Q: What does HSE06 with spin-orbit coupling give for In₃CuSb₂Te₂ in No. 115?
A: The HSE06 linear spin-splitting constant α_CBM is 0.22 eV Å, the Rashba character of the spin texture around the conduction band minimum in HSE06 is 0.00 %, the HSE06 single-axis weight of the spin polarisation at the bottom of the conduction band is 50 %, the overall proportion of CBM spin polarization along one axis from HSE06 is 50 %, the HSE06 VBM valley splitting is 0.000 meV and the difference between the minimum direct gap and the fundamental gap (HSE06+SOC) is 0.00 eV.